Q: What does PET-OMat-S (machine-learned potential) give for GaAl2N3 (space group P3m1) (+0.75% biaxial strain in the (10-10) plane)?
A: The volume is 11.1 Å³/atom.

Q: What does DFT (PBE) give for Ga3N2As (space group Imm2) ([100], [010] shear strain component = +2.25%)?
A: The mean distance to the nearest neighbour is 2.061 Å, the shortest distance from As to its first shell of neighbours is 2.380 Å and the longest distance from As to its first shell of neighbours is 2.430 Å.

Task: estimate the DFT (PBEsol) result for Co4C2AsCl (space group P-6m2) (at 4 GPa).
Answer: density of states within about 0.2 eV of the Fermi level 0.460 states/eV per atom

Q: What does DFT-LDA give for CaCo2O4 (space group Cmcm)?
A: The calculated band gap is 0.00 eV.

Q: What does rev-vdW-DF2 give for AuAlH4 (space group Cmmm)?
A: The density of states within about 0.2 eV of the Fermi level is 0.022 states/eV per atom.

Task: estimate the DFT (PBE) result for face-centered cubic Ba.
Answer: elastic constant C44 9.51 GPa and Poisson's ratio (Hill average) 0.295
As measured, Ba (bcc, Im-3m) has a Poisson's ratio of 0.28 (polycrystal, derived from measured elastic moduli).

Task: estimate the DFT (PBEsol) result for YAlN2 (space group P4/mmm).
Answer: lowest optical phonon at the zone centre (negative if imaginary) -309.1 cm⁻¹

Task: estimate the DFT (PBEsol) result for cubic perovskite YAlO3.
Answer: bulk modulus 214 GPa
When YAlO3 (Pnma) is measured, the bulk modulus is 192 GPa.

Task: estimate the MACE-MPA-0 (machine-learned potential) result for In3As2Sb (space group Cm) (Cm chemical order, 50% hetero-pairs).
Answer: formation energy -0.19 eV/atom

Q: What does DFT (PBEsol) give for La2PtAuAl6 (space group Cm) (under 4 GPa pressure) (remark: doubtful)?
A: The density of states within about 0.2 eV of the Fermi level is 0.363 states/eV per atom.

Task: estimate the PET-OMat-S (machine-learned potential) result for InGa2As2Sb (space group Imm2) (+1% biaxial strain in the (001) plane) (remark: without LO-TO splitting).
Answer: highest zone-center phonon 236 cm-1

Q: What does PET-OMat-S (machine-learned potential) give for Hf6TaSi7 (space group C2/m)?
A: The shear modulus (Hill average) is 39.90 GPa and the Young's modulus (Hill average) is 107.7 GPa.